gallium iridium oxide (Ga2IrO6) [#149], (2-1-12)-oriented surface / r²SCAN / E_vac − E_F 6.99 eV
zinc beryllium selenide (Zn2BeSe3) [#144] / r2SCAN+rVV10 / average volume per atom 20.5 Å³/atom
Ge2TaSe4 [P3] / r2SCAN+rVV10 / max. atomic moment 0.23 μB / spontaneous magnetization 0.00 T / absolute DOS spin polarization at E_F 0.00 % / ferromagnetic stabilization energy relative to the lowest competing magnetic order -4 meV per magnetic atom
CuCF6 [#4] / r2SCAN+rVV10 / theoretical band gap 1.45 eV
CuGaGeP3 [#1] / r2SCAN+rVV10 / theoretical band gap 0.00 eV
hafnium chromium phosphide (HfCrP) [#62], (112)-oriented surface / r²SCAN / E_vac − E_F 4.00 eV
molybdenum cobalt nickel silicide (Mo2CoNi3Si3) [#62] / r²SCAN / calculated density 7.73 g/cm3 / E_coh per atom 5.31 eV atom⁻¹ / N(E_F) 0.521 per eV per atom
V6Rh7Bi7 intermetallic [#1] / r2SCAN+rVV10 / calculated density 10.22 g/cm3 / energy relative to the most stable decomposition products 195 meV per atom / E_coh per atom 4.53 eV atom⁻¹
molybdenum technetium oxide (Mo3TcO11) [#8] / r2SCAN+U / total magnetic moment per atom 0.00 Bohr magnetons per atom
molybdenum iron silicide (Mo2Fe3Si) [#194] / r²SCAN / total magnetic moment per atom 1.23 Bohr magnetons per atom
B6As [#53] / diffusion Monte Carlo on cohesion (with LDA's fixed nodes) / cohesive energy E_coh from diffusion quantum Monte Carlo 5.62 eV atom⁻¹
Cu2P4S11 [#5] / an optimally tuned hybrid (PBE-based, with a spin-orbit correction) / theoretical E_g,dir − E_g,fund (OT hybrid functional) 0.12 eV
barium ruthenium oxide (BaRu2O6) [#162] / HSE06 / average volume per atom 14.8 Å³/atom
chromium rhenium oxide (CrReO4) [#2] / r2SCAN+U / calculated density 8.22 g/cm3 / energy relative to the most stable decomposition products 32 meV per atom
Mg2PdO4 [Imma] / HSE06 / theoretical min. direct gap 2.53 eV
tantalum cobalt boride (Ta3CoB4) [#59] / r²SCAN / average volume per atom 10.4 Å³/atom
K3CS3Cl [#167] / r²SCAN / modulus of rigidity 8 GPa / tensile modulus 20 GPa
cobalt aluminum germanide (Co2AlGe) [#187] / r²SCAN / max. atomic moment 1.09 μB / spontaneous magnetization 0.00 T / absolute DOS spin polarization at E_F 0.00 % / ferromagnetic stabilization energy relative to the lowest competing magnetic order -60 meV per magnetic atom
ScOBr [#166] / HSE06 / theoretical band gap 3.95 eV
sodium lithium manganese arsenide (NaLiMn2As2) [#129], (001)-oriented surface / r²SCAN / IP 2.33 eV
ScAu2Zn [Fm-3m] / r²SCAN / formation energy -0.64 eV atom⁻¹
sodium gallium sulfide (Na4Ga2S5) [#14] / HSE06 / theoretical band gap 3.65 eV
ScW2N5 [P-1] / r²SCAN / average volume per atom 13.3 Å³/atom
scandium titanium selenide (ScTi2Se6) [#12] / r2SCAN+rVV10 / average volume per atom 22.7 Å³/atom